{"compound": "cubic Li6PO5I", "space_group": "F-43m", "method": "SevenNet-0+D3(BJ) (machine-learned potential)", "arithmetic mean of the Voigt and Reuss shear moduli [GPa]": 31.32, "VRH Young's modulus [GPa]": 80.46, "elastic tensor component C11 [GPa]": 105.1, "elastic tensor component C12 [GPa]": 40.71, "elastic tensor component C44 [GPa]": 30.75, "polycrystalline Poisson's ratio ν (Hill average)": 0.284}
{"compound": "L12 PtCo3", "method": "rSCAN", "E_form [eV/atom]": -0.1}
{"compound": "hexagonal Mg4IrNiIn2", "space_group": "P-6m2", "method": "HSE", "average DOS within approximately ±0.2 eV of the Fermi level [states/eV per atom]": 0.449}
{"compound": "cubic MnRuNiAl", "space_group": "F-43m", "system": "+0.75% axial strain in the [001] direction", "method": "GGA-PBEsol", "magnetic moment per atom [μB/atom]": 1.0}
{"compound": "L12 Ni3Ge", "space_group": "Pm-3m", "method": "r²SCAN", "avg. NN distance r_NN [Å]": 2.498, "lattice constant a [Å]": 3.533, "⟨d⟩ from the Ni site to its 12 NNs [Å]": 2.498, "measured": "a = 3.567 Å (Cu3Au type)"}
{"compound": "monoclinic Ti4CO", "space_group": "P2/m", "method": "rev-vdW-DF2", "calculated bandgap energy [eV]": 0.0}
{"compound": "cubic ZrPtNi4", "space_group": "F-43m", "system": "at 7.5 GPa", "method": "HSE03", "cell volume per atom [Å3/atom]": 12}
{"compound": "monoclinic ordered Zn0.5Hg0.5Se", "space_group": "Cm", "system": "+2% axial strain in the [001] direction", "method": "LDA", "cell volume per atom [Å3/atom]": 25}
{"compound": "rhombohedral PdSnS2", "space_group": "R-3m", "system": "cell parameters taken from PdSnSe2", "method": "HSE", "calculated bandgap energy [eV]": 0.0}
{"compound": "hexagonal CoAl", "space_group": "P6/mmm", "method": "HSE", "cell volume per atom [Å3/atom]": 15}
{"compound": "tetragonal LaPt2Zn2", "space_group": "P4/mmm", "method": "GGA-PBEsol", "cell volume per atom [Å3/atom]": 19}
{"compound": "NaPtAgGe2", "space_group": "I-4m2", "method": "r²SCAN", "elastic tensor component C33 [GPa]": 118.3, "elastic tensor component C44 [GPa]": 18.01, "polycrystalline Poisson's ratio ν (Hill average)": 0.397, "polycrystalline longitudinal sound velocity [km s⁻¹]": 3.472, "isotropic aggregate V_S [km s⁻¹]": 1.436, "Debye characteristic temperature from elastic data [K]": 179.9}